DFT results

crystal; system; theory; remark; result
a-Al2O3 with a surface OH coverage of 7.2 per nm²; inhibitor layer of phenol (bound by phenol + OH* → C6H5O* + H2O), cell footprint 1.11 nm²; optB88-vdW//r2SCAN+rVV10; "r2SCAN+rVV10 missed its lab check on layers' densities and losses; one patch of a glass that a learned potential made; the slab has a lower form"; full-layer coverage, until sites run out or further molecules gain over 0.7 eV less than the first 3.6 molecules per nm²
amorphous WO3 slab with a surface OH density of 4.1 per nm², modeling the native oxide on tungsten; inhibitor layer of acetylacetone (enol) (bound by Hacac → C5H7O2* + H*), cell footprint 1.46 nm²; optB88-vdW//r2SCAN+rVV10; "r2SCAN+rVV10 missed its lab check on layers' densities and losses; one more molecule would fit; one patch of a glass that a learned potential made; this layer may not form"; full-layer coverage, until sites run out or further molecules gain over 0.5 eV less than the first 0.7 molecules per nm²
Si(100)-(2×1) surface with one NH2 and one H per dimer and all NH2 groups aligned on one side of the row; inhibitor layer of aniline (bound by aniline → C6H6N* + H*, opening a bond of the surface), cell footprint 1.18 nm²; r2SCAN+rVV10; "this method missed its lab check on layers' densities and losses; this layer may not form"; full-layer coverage, until sites run out or further molecules gain over 0.5 eV less than the first 2.5 molecules per nm²
a-SiO2 with a surface OH coverage of 4.1 per nm²; inhibitor layer of trimethoxy(phenyl)silane (bound by SiPh(OMe)3 + H* → SiC8H11O2* + CH4O), cell footprint 1.45 nm²; rev-vdW-DF2//r2SCAN+rVV10; "r2SCAN+rVV10 missed its lab check on layers' densities and losses; one patch of a glass that a learned potential made; the slab has a lower form; this layer may not form"; full-layer coverage, until sites run out or further molecules gain over 0.5 eV less than the first 2.1 molecules per nm²